RuCl2(CO)3 adsorbed on Ru(0001) precovered with 12.6 Si per nm², 1.59 nm² cell by rev-vdW-DF2 (remark: the surface itself rearranges; an adsorbed state may be short-lived; it may split as it lands; the layer has a lower arrangement that the search missed; the search may have missed a lower arrangement of the layer) → total net Bader charge summed over the adsorbate atoms -1.74 e, change in surface work function after adsorption 0.05 eV, upper end of the adsorbate's harmonic vibrational spectrum 2030 cm-1
SiH2I adsorbed on Si-terminated tetragonal MoSi2(112) precovered with 3.6 (Cp) per nm², lateral cell area: 1.65 nm² by rev-vdW-DF2 (remark: the layer rearranges into a higher form than its reference, and a lower one may exist; the search may have missed a lower arrangement of the layer) → total net Bader charge summed over the adsorbate atoms -0.09 e, change in surface work function after adsorption 0.07 eV, upper end of the adsorbate's harmonic vibrational spectrum 2194 cm-1